First-principles data

atomic N adsorbed on Rh(211); r2SCAN+rVV10//rev-vdW-DF2 (remark: the same calculation in rev-vdW-DF2 missed its lab check; the slab's lower magnetic state isn't used); energy of formation from NH3(g) and H2(g): 0.20 eV
CH2CHCH2 adsorbed on the Si-precovered (13.7 nm⁻²), Co/Si-terminated (100) surface of CoSi, slab area 1.17 × 10⁻¹⁴ cm² per cell; RPBE//rev-vdW-DF2 (remark: the same calculation in rev-vdW-DF2 missed its lab check on clean surfaces; the surface itself rearranges; the layer rearranges into a higher form than its reference, and a lower one may exist); energy of formation from CH4(g) and H2(g): 2.63 eV; adsorption energy relative to that on the clean surface (positive = destabilized): -0.27 eV
SiHCH3 adsorbed on Si-terminated C49-TiSi2(021) (axes a < c < b); r2SCAN+rVV10//rev-vdW-DF2 (remark: the same calculation in rev-vdW-DF2 missed its lab check); reaction energy to form it from the gases CH4, SiH4 and H2: -0.57 eV
Ta(CH3)(NH3)Cl2 adsorbed on N-terminated ε-TaN(10-11); rev-vdW-DF2 (remark: this method missed its lab check; some starts fell apart, so it may be short-lived); formation energy with Ta(s), CH4(g), HCl(g), NH3(g) and H2(g) as reference species: -4.68 eV
NiO(dmap) adsorbed on Ni(111), dmap: 1-dimethylamino-2-propoxide; RPBE//rev-vdW-DF2 (remark: the same calculation in rev-vdW-DF2 missed its lab check); formation energy with Ni(s), CH4(g), H2O(g), NH3(g) and H2(g) as reference species: 6.58 eV
H interstitial near where Al2O3 meets the (0001) face of Al0.25Ga0.75N, 5.0 Å into the Al0.25Ga0.75N from interface 2, the N face, (000-1), of Al0.25Ga0.75N against Al2O3, bonded to 1 Ga + 1 N at charge +1, bonded to 1 Al + 2 Ga at charge -1, Fermi level at the VBM of Al0.25Ga0.75N, against H2 molecules; r2SCAN (remark: one site in one model; not checked against measurements); formation energy (q = +1): -0.19 eV; formation energy (q = 0): 2.88 eV; formation energy (q = -1): 4.41 eV
Ru(chd)(CO)2 adsorbed on Ru/Si-terminated CsCl-type RuSi(110), chd: 1,3-cyclohexadiene; optB88-vdW//rev-vdW-DF2 (remark: the same calculation in rev-vdW-DF2 missed its lab check); formation energy (reference phases: Ru(s), CH4(g), H2O(g), H2(g)): 7.81 eV
Al(CH3CH(CH2)CH3)(Me-amd) adsorbed on Al/Co-terminated CoAl(110), Me-amd: N,N'-dimethylacetamidinate; RPBE//rev-vdW-DF2 (remark: the same calculation in rev-vdW-DF2 missed its lab check); formation energy (reference phases: Al(s), CH4(g), NH3(g), H2(g)): 7.02 eV
N_O in amorphous In-Ga-Zn-O (In:Ga:Zn = 2:2:1), O site with bonds to Ga (1.83, 1.99 Å) and In (2.14 Å) before defect formation, εF at the CBM, μ = ½E(N2) and ½E(O2); HSE06 (remark: a learned potential made the glass; not checked against measurements, and a related check on crystals missed; one site in one model); defect formation energy, q = +1: 5.80 eV; defect formation energy, q = -1: 3.93 eV
Ir(211) with adsorbed BF; r2SCAN+rVV10//rev-vdW-DF2 (remark: the same calculation in rev-vdW-DF2 missed its lab check); reaction energy to form it from the gases BH3, HF and H2: -3.83 eV
Nb(N(CH3)2)3 adsorbed on Si-terminated NbSi2(10-12); RPBE//rev-vdW-DF2 (remark: the same calculation in rev-vdW-DF2 missed its lab check); formation energy (reference phases: Nb(s), CH4(g), NH3(g), H2(g)): 5.47 eV
CHCHCHC adsorbed on NiAl(110) exposing both Al and Ni atoms; rev-vdW-DF2 (remark: this method missed its lab check); energy of formation from CH4(g) and H2(g): 5.30 eV
N on O's site in amorphous Ga-Zn oxide (Ga:Zn = 1:5), at an O site originally bonded to Zn at 1.89 Å, Zn at 1.94 Å, Zn at 1.96 Å, Zn at 2.19 Å, Fermi level at the conduction band minimum, against ½N2 and ½O2; HSE06 (remark: a learned potential made the glass; not checked against measurements, and a related check on crystals missed; one site in one model); defect formation energy, q = +1: 5.32 eV; defect formation energy, q = -1: 3.56 eV
O interstitial in low-density amorphous InGaZnO4 (5.53 g/cm³), relative to (1/2)O2 with EF at the CB minimum, site whose relaxed q = 0 state is a peroxy group, bonds in Å: first O to Ga 1.87 and Zn 1.95, second O to Zn 1.96 and 2.19; HISS (remark: a learned potential made the glass; not checked against measurements, and a related check on crystals missed; one site in one model; includes a lasting rearrangement of the glass); defect formation energy, q = 0: 1.14 eV
one added water molecule (whole or as two hydroxyls) in amorphous Ga-Zn oxide (Ga:Zn = 1:1), at a site beside a void where it rests at charge 0 as two hydroxyls, with O bonded to Zn at 2.10 Å, Zn at 2.16 Å, Ga at 2.16 Å, and O bonded to Ga at 1.88 Å, Zn at 2.17 Å, Zn at 2.44 Å, Fermi level at the conduction band minimum, against water vapour; r2SCAN (remark: a learned potential made the glass; not checked against measurements, and a related check on crystals missed; without dispersion; one site in one model); defect formation energy, q = 0: -1.20 eV
Ti5Si3 (P6_3/mcm), neutral vacant titanium site, chemical potentials bounded by the elemental phases or spontaneous vacancy formation, competing compounds not considered; PBEsol on r2SCAN geometries (remark: not checked against measurements); E_f (Ti-rich): 3.00 eV; E_f (Si-rich): 1.66 eV